DFT results

3-layer stack of BN in Ab Bc Ca stacking, sites lettered from the bottom, anions in capitals, in an applied vertical field D/ε0, positive upward, atoms held fixed, steps are vacuum above minus below, without the applied field's own drop | DFT (LDA) (remark: not checked against measurements) | Δφ (D/ε0 = -2 V/nm): -948.8 mV | Δφ (D/ε0 = -1 V/nm): -325.0 mV | Δφ (D/ε0 = -0.4 V/nm): 49.3 mV | Δφ (D/ε0 = 0 V/nm): 299.0 mV | Δφ (D/ε0 = 0.4 V/nm): 548.9 mV | Δφ (D/ε0 = 1 V/nm): 923.9 mV
a 4-layer stack of WSe2 in AbA BcB AbA BcB stacking, sites lettered from the bottom, anions in capitals, in an applied vertical field D/ε0, positive upward, atoms held fixed, steps are vacuum above minus below, without the applied field's own drop | r2SCAN+rVV10 (remark: not checked against measurements) | Δφ (D/ε0 = -2 V/nm): -4488.4 mV | Δφ (D/ε0 = -1 V/nm): -2266.7 mV | Δφ (D/ε0 = -0.4 V/nm): -935.0 mV | Δφ (D/ε0 = 0 V/nm): -47.1 mV | Δφ (D/ε0 = 0.4 V/nm): 840.7 mV | Δφ (D/ε0 = 1 V/nm): 2172.5 mV
3-layer stack of H-MoTe2 in AbA BcB AbA stacking, sites lettered from the bottom, anions in capitals, in an applied vertical field D/ε0, positive upward, atoms held fixed, steps are vacuum above minus below, without the applied field's own drop | r2SCAN+rVV10 (remark: not checked against measurements) | Δφ (D/ε0 = -2 V/nm): -3777.2 mV | Δφ (D/ε0 = -1 V/nm): -1888.2 mV | Δφ (D/ε0 = -0.4 V/nm): -755.4 mV | Δφ (D/ε0 = 0 V/nm): 0.0 mV | Δφ (D/ε0 = 0.4 V/nm): 755.4 mV | Δφ (D/ε0 = 1 V/nm): 1888.2 mV